DFT results

monoclinic CuZn5O6 in Cm / DFT (PBE) (remark: doubtful) / density of electronic states g(E) within roughly 0.4 eV on either side of the Fermi level: 0.261 states/eV per atom / spin polarisation near the Fermi level: -63.43 %
CuInCr4S8 in F-43m / DFT (PBE) (remark: doubtful) / density of electronic states g(E) within roughly 0.4 eV on either side of the Fermi level: 0.091 states/eV per atom / spin polarisation near the Fermi level: 45.79 %